With GGA-PBEsol, we obtain for ZnCdSeTe (space group Pmm2) (3 + 3 superlattice) a mean distance from Zn to its 4 nearest neighbours of 2.556 Å.
With GGA-PBE, we obtain for CdZnO2 (space group Cm) a mean distance from Zn to its 4 nearest neighbours of 2.028 Å.
Calculations on MgZnSSe (space group Pm) (1 + 1 superlattice) with GGA-PBE yield a mean distance from Zn to its 4 nearest neighbours of 2.449 Å and a mean distance from Mg to its 4 nearest neighbours of 2.502 Å.